{"formula": "a-HfO2 (6.7 OH/nm²)", "case": "reaction O-[C6H11]* + HfCp(NMe2)3 → O-Hf(C5H5)(NMe2)2* + [C6H11]NMe2 (HfCp(NMe2)3 = (cyclopentadienyl)tris(dimethylamido)hafnium) at a full inhibitor layer of 3-hexyne (bound by hexyne + H* → C6H11*; 2.5 per nm²), cell footprint 1.19 nm², gas pressure set to 10 Pa", "xc": "transition-state theory on r2SCAN+rVV10", "remark": "not checked against measurements; a higher saddle may lie on the way; an unconfirmed saddle; one patch of a glass that a learned potential made; the separated products may be too high; with estimated vibrations", "log10 of the net rate per site in s⁻¹ at 150 °C, ignoring competing reactions": -26.1, "log10 of the net rate per site in s⁻¹ at 250 °C, ignoring competing reactions": -22.5, "log10 of the net rate per site in s⁻¹ at 350 °C, ignoring competing reactions": -20.0}
{"formula": "α-cristobalite SiO2(101) with 4.9 single silanols per nm²", "case": "band of the bend of OH bonded to Si (2 modes per cell) at the reacting site after the step O-MoCl4* + H2O → O-MoCl3(OH)* + HCl (earlier: MoCl5 binds at O-H and loses Cl as HCl), 1.6 nm² cell", "xc": "r2SCAN+rVV10", "remark": "such values missed their lab check in r2SCAN+rVV10; the product may have lower forms", "harmonic wavenumber of the lowest mode in the band [cm-1]": 991, "harmonic vibrational frequency of the band's highest mode [cm-1]": 1024}
{"formula": "NiGe", "sg": "No. 62", "case": "slip on (001) with slip vector [010], cut between planes with d = 1.00 Å, axes chosen so that c > a > b", "xc": "r²SCAN", "remark": "not checked against measurements", "γ_us (normal and lateral relaxation) [mJ/m²]": 1258, "fraction of the full slip at which the generalized stacking fault energy peaks, also relaxed laterally": 0.5}
{"formula": "non-crystalline SiC hydrogenated to 42 at.% H (cell formula Si40C44H60)", "case": "one Kr atom, at the migration bottleneck of one glass model, centred 1.64 Å from the nearest atom before gas insertion, tightest contact 2.08 Å from guest Kr to host H", "xc": "r2SCAN on r2SCAN+rVV10 geometries", "remark": "not checked against measurements; the glass is a bond-switching model", "permeation energy barrier ΔE_perm (top of the easiest pathway through the glass, with the free gas as zero) [eV]": 2.23, "bottleneck energy of the easiest diffusion path through the glass, relative to the most stable site [eV]": 1.72}
{"formula": "Ir", "sg": "No. 225", "case": "Ti–Ti solute pair (both atoms on Ir lattice sites), supercell of 108 sites, pair distance 2.86 Å, ideal sites 2.72 Å apart, 4 shared host neighbours", "xc": "r²SCAN", "remark": "this method missed its lab check on indium's pairs in Cu and Ag; the interaction reaches far, so further shells and periodic images may matter", "E_bind (> 0 attractive, < 0 repulsive) [eV]": -0.487}
{"formula": "AlI/Cu(111) adsorption system", "xc": "rev-vdW-DF2", "remark": "this method missed its lab check on binding energies", "adsorption Gibbs free energy ΔG_ads(T, p) at T = 200 °C and p = 10 Pa, harmonic approximation [eV]": -1.00, "adsorption Gibbs free energy ΔG_ads(T, p) at T = 300 °C and p = 10 Pa, harmonic approximation [eV]": -0.76, "adsorption Gibbs free energy ΔG_ads(T, p) at T = 400 °C and p = 10 Pa, harmonic approximation [eV]": -0.52}
{"formula": "gas-phase reaction WOCl4(py) → WOCl4 + pyridine", "case": "py: pyridine", "xc": "ωB97M-V//PBE0-D3(BJ)", "remark": "this method missed its lab check", "BDE_298 [kJ mol⁻¹]": 98.7, "reaction Gibbs free energy at 298 K and 1 bar [kJ mol⁻¹]": 47, "reaction Gibbs free energy at 500 K and 1 bar [kJ mol⁻¹]": 11, "reaction Gibbs free energy at 700 K and 1 bar [kJ mol⁻¹]": -24}
{"formula": "amorphous ternary oxide containing indium and zinc in a mole ratio of 1 to 1", "case": "O atom (bonded to 2 In and 1 Zn at 1.92 to 2.18 Å), melt-quench model no. 2, without defects", "xc": "r²SCAN", "remark": "such values missed their lab check; a learned potential made the glass", "C_Q(¹⁷O) [MHz]": 4.46, "asymmetry parameter η of the electric field gradient tensor": 0.33}